First-principles data

Nb at the Σ3 (111)[1-10] symmetric tilt grain boundary in bcc Mo, one solute atom per 0.69 nm² | GGA-PBEsol (remark: the same calculation in r2SCAN missed its lab check) | minimum segregation energy over all sites, relative to a substitutional site in bulk Mo (negative if bound): -0.06 eV
niobium at the coincidence-lattice interface of molybdenum (110) with the titanium-terminated (111) face of TiN, area per solute 0.98 nm², supercell with 14:13 surface cells, rotation angle 0.8°, in-plane strains in TiN of 0.2% and -2.7% | RPBE (remark: not checked against measurements; an idealized interface, with no sites tried inside the TiN) | minimum segregation energy over all sites, relative to a substitutional site in bulk Mo (negative if bound): 0.07 eV